First-principles data

A free-standing 2D crystal of ZrPt2S2Se4 (Cm, No. 8) (2-layer-thick film) was studied in rVV10 (remark: doubtful), where its valence band maximum below the vacuum level equals 5.69 eV.
A free-standing 2D crystal of GaS2 (P-1, No. 2) (2-layer-thick film) was studied in rSCAN, where its valence band maximum below the vacuum level equals 5.29 eV.
Within DFT-PBEsol, the (110) surface of YTaN2O (Pmc21) (9.0 Å film) is found to have a valence band maximum below the vacuum level of 4.61 eV.
Within PBEsol+D3, the (11-20) surface of SrCa2N2 (P-3m1) (9.8 Å film) is found to have a valence band maximum below the vacuum level of 2.01 eV.
A thin film exposing the (001) face of CdHfF6 (about 8 Å thick, with hydrogen in place of the outermost fluorine) was studied in HSE12s, where its valence band maximum below the vacuum level equals 8.04 eV.
La3AuS6(110) (P-1, No. 2) (thickness t = 3.6 Å) was studied in DFT-r2SCAN, where its valence band maximum below the vacuum level equals 5.44 eV.
Within PBEsol+D3(BJ), LiCaGaF6(11-20) (P312, No. 149) (thickness t = 10.2 Å) is found to have a valence band maximum below the vacuum level of 8.52 eV.
Mg2Cd3STe4(010) (Cm, No. 8) (thickness t = 4.5 Å) was studied in DFT-HSE06, where its valence band maximum below the vacuum level equals 6.24 eV.
Within HISS, a free-standing 2D crystal of ZrS3 (P21/m, No. 11) (thickness 1 layer) is found to have a valence band maximum below the vacuum level of 7.01 eV.
A thin film exposing the (100) face of SrTiN2 (about 10 Å thick, with zirconium in place of the outermost titanium) was studied in DFT-PBEsol, where its valence band maximum below the vacuum level equals 2.92 eV.
AgCl(11-20) (R3m, No. 160) (thickness t = 4.2 Å) was studied in DFT-r2SCAN, where its valence band maximum below the vacuum level equals 6.34 eV. In experiments on AgCl (Fm-3m), the ionisation energy is 6 eV (photoemission threshold).
Within DFT-HSE06, Pb substituting for Sc in a sheet of Sc2Se3 (1 in 14) (remark: doubtful) is found to have a valence band maximum below the vacuum level of 6.73 eV.
Within DFT-r2SCAN, Mg3MnO4(100) (I4/mmm, No. 139) (thickness t = 8.5 Å) (remark: not the ground state) is found to have a valence band maximum below the vacuum level of 2.40 eV.
Within r2SCAN+D3(BJ), ordered CdS0.5Te0.5(100) (Pmn21, No. 31) (thickness t = 10.9 Å) is found to have a valence band maximum below the vacuum level of 5.82 eV.
A neutral Mo vacancy (next to 1 S and 5 Se) in a sheet of Mo3S2Se4 (27-atom cell) was studied in DFT (LDA) (remark: doubtful), where its valence band maximum below the vacuum level equals 5.12 eV.
Within HSEsol, Mn2ZrWO8(010) (Cmmm, No. 65) (thickness t = 3.5 Å) (remark: not the ground state) is found to have a valence band maximum below the vacuum level of 8.19 eV.